Computed values

PBEsol run on rhombohedral La3RuBi (space group #160) finished: V/N = 31.2 Å^3/atom
vdW-DF-C09 run on orthorhombic TaTiGe (space group #69) (remark: doubtful: it includes the strain energy of another functional's geometry) finished: E_form = -0.48 eV atom⁻¹
PBEsol run on tetragonal Mg2ScSn (space group #123) finished: lowest ω_opt(Γ) (< 0 if imaginary) = 143.1 1/cm, basal-plane ρ_e-ph at room temperature = 9.520 μΩ-cm, ρ_ph(300 K) along c = 11.77 μΩ-cm, electron-phonon interaction constant lambda = 0.161, mean free path l_e of conduction electrons at room temperature = 17.08 nm
PBEsol+DMFT run on monoclinic TaVSi4 (space group #8) finished: largest lasting magnetic moment of any d shell in the paramagnetic regime = 0.195 μ_B, maximum short-time (τ = 0) d-shell moment = 1.833 μ_B, quasiparticle mass enhancement factor m*/m_b = 1.091